DFT results

Q: What does r2SCAN + spin-orbit coupling give for MnNi₆Pt₁₂ [R3̄]?
A: The magnetic anisotropy constant is 0.56 MJ/m³, the magnetic anisotropy energy is 0.13 meV per magnetic atom, the magnetic anisotropy field is 2.3 T, the magnetic hardness parameter is 1.40 and the bound on the energy product is 71 kJ/m³.

Task: estimate the r2SCAN + spin-orbit coupling result for VC₁₀N₂H₈F₃ [I222].
Answer: magnetic anisotropy constant 0.042 MJ/m³ and magnetic anisotropy energy 0.060 meV per magnetic atom

Q: What does r2SCAN + spin-orbit coupling give for ZrTi₄Se₈ [R3̄m]?
A: The magnetic anisotropy constant is -0.014 MJ/m³ and the magnetic anisotropy energy is -0.0061 meV per magnetic atom.

Task: estimate the r2SCAN + spin-orbit coupling result for Ca3YCo8P8 [P4/mmm].
Answer: magnetic anisotropy constant -0.37 MJ/m³ and magnetic anisotropy energy -0.080 meV per magnetic atom

Q: What does r2SCAN + spin-orbit coupling give for MnRhZn₄ [Immm]?
A: The magnetic anisotropy constant is 0.050 MJ/m³ and the magnetic anisotropy energy is 0.026 meV per magnetic atom.

Task: estimate the r2SCAN + spin-orbit coupling result for Y₄CoCu₃ [Pmm2].
Answer: magnetic anisotropy constant 0.037 MJ/m³ and magnetic anisotropy energy 0.040 meV per magnetic atom

Task: estimate the r2SCAN + spin-orbit coupling result for FeNi₂Cu [I4/mmm].
Answer: magnetic anisotropy constant -0.36 MJ/m³ and magnetic anisotropy energy -0.033 meV per magnetic atom

Task: estimate the r2SCAN + spin-orbit coupling result for Hf3Fe2Co7 [R-3m].
Answer: magnetic anisotropy constant 0.82 MJ/m³, magnetic anisotropy energy 0.091 meV per magnetic atom, magnetic anisotropy field 2.1 T, magnetic hardness parameter 1.05 and bound on the energy product 186 kJ/m³

Q: What does r2SCAN + spin-orbit coupling give for EuCu2SiS4 [I-42m]?
A: The magnetic anisotropy constant is -0.36 MJ/m³ and the magnetic anisotropy energy is -0.35 meV per magnetic atom.

Task: estimate the r2SCAN + spin-orbit coupling result for NbFeAl [Amm2].
Answer: magnetic anisotropy constant 0.072 MJ/m³, magnetic anisotropy energy 0.020 meV per magnetic atom, magnetic anisotropy field 0.70 T, magnetic hardness parameter 1.16 and bound on the energy product 14 kJ/m³

Q: What does r2SCAN + spin-orbit coupling give for Mg₂CrPt₉ [P4/mmm]?
A: The magnetic anisotropy constant is 1.31 MJ/m³ and the magnetic anisotropy energy is 1.5 meV per magnetic atom.

Task: estimate the r2SCAN + spin-orbit coupling result for V₂Se₃ [P1].
Answer: magnetic anisotropy constant 0.089 MJ/m³ and magnetic anisotropy energy 0.029 meV per magnetic atom